Simulation summary

HISS run on unsaturated bond on a Ga atom bonded to three N atoms, close to the interface of SiO2 on the polar faces of Al0.25Ga0.75N, 0.6 Å into the Al0.25Ga0.75N from interface 1, the metal face, (0001), of Al0.25Ga0.75N against SiO2, total charge 0, reaction: among the atoms of Ga-Cl + H2O, a step that breaks Al-Cl and forms Al-O (remark: one path at one site in one model; not checked against measurements) finished: energy of the final state with respect to the neutral passivated site alone and a free H2O molecule = -1.53 eV
r2SCAN meta-GGA run on threefold-coordinated Ga atom with one dangling bond and three As neighbours, near the interface between Al2O3 and In0.5Ga0.5As(110), 1.2 Å into the In0.5Ga0.5As from interface 1, the upper (110) face of In0.5Ga0.5As against Al2O3, total charge 0, reaction: Ga-H + H2O → Ga-OH + H2 (remark: one path at one site in one model; the products have a lower arrangement; not checked against measurements) finished: energy of the final state with respect to the neutral passivated site alone and a free H2O molecule = -0.60 eV